With hybrid DFT (HSE06), we obtain for O vacancy decorated with 2 H atoms near the (001) interface of monoclinic HfO₂ on amorphous SiO₂ (interface 1, 2.5 Å deep in the monoclinic HfO₂) (remark: one site in one model) a spin-only total magnetic moment of the supercell, charge state +1 of 1 Bohr magnetons and a maximum on-site spin moment from Hirshfeld partitioning, on Hf, charge state +1 of 0.31 Bohr magnetons.